Simulation summary

Formula, Symmetry, System, Method, Remark, Result
Hg4Zn3Cd3S6Te4, Cm, -, r2SCAN meta-GGA, -, average distance from Cd to its 4 nearest neighbors 2.662 Å; average distance from Zn to its 4 nearest neighbors 2.492 Å
LaInZnTe2Se, Pm, -, HSE06 hybrid DFT, -, ρ 5.202 g/cm3; avg. NN distance rNN 2.862 Å; a-axis length 9.621 Å; cell parameter along the b axis 4.402 Å; length of lattice vector c 10.20 Å; interaxial angle β in the conventional cell 105.2 °
Ta2Ni3Ge, P63/mmc, "(10-10) surface, 8.4 Å film", DFT (PBEsol), -, surface energy 2.83 J m⁻²
Cs2GeCl5Br, I4mm, -, MACE-MPA-0 (machine-learned potential), without LO-TO splitting, maximum zone-center phonon frequency (no LO-TO splitting) 290 cm^-1